Simulation summary

Within SevenNet-l3i5 (machine-learned potential), VMoCo2Si2 (P-4m2) is found to have a bulk modulus of 192 GPa.